DFT results

With r2SCAN+D3(BJ), we obtain for rhombohedral SrIn$_2$SnO$_6$ in #146 an effective mass of electrons of 0.25 m_0. With HISS+SOC, we obtain for Cs2ThSnS4 in P2/m a computed band gap of 2.0 eV.